First-principles data

Formula & Space group & Case & Functional & Mean density of states in a window of roughly ±0.4 eV centred on E$_{F}$ [states/eV per atom] \\
\hline
monoclinic NbTa$_{4}$Hf$_{3}$C$_{8}$ & P2/m & bismuth replacing tantalum (site 1 of 3), 1 in 8 & LDA & 0.257 \\
orthorhombic CuAg$_{3}$Ba$_{4}$ & Pmm2 & neutral silver antisite on the copper site, 32-atom cell & HSE12 & 0.586 \\